First-principles data

r2SCAN+rVV10 run on Zn4Te3S (P-43m) finished: lowest optical vibration at Γ = 60 cm⁻¹, highest vibration at Γ, with the longitudinal shift = 282 cm⁻¹
r2SCAN+rVV10 run on monoclinic I₄La₄O₄Te₃ (P2, #3) finished: lowest optical vibration at Γ = 22 cm⁻¹, highest vibration at Γ, with the longitudinal shift = 528 cm⁻¹
r2SCAN+D4 run on orthorhombic C₂Cl₂O₂Pt (Cmcm, #63) finished: lowest optical vibration at Γ = 25 cm⁻¹, highest vibration at Γ, with the longitudinal shift = 2217 cm⁻¹
DFT-r2SCAN run on tetragonal Be₂H₇Li₂Na (I4/mmm, #139) finished: lowest optical vibration at Γ = -694 cm⁻¹, highest vibration at Γ, without the longitudinal shift = 1689 cm⁻¹
DFT-r2SCAN run on triclinic AgF₆Tl (P1̄, #2) finished: lowest optical vibration at Γ = 76 cm⁻¹, highest vibration at Γ, without the longitudinal shift = 562 cm⁻¹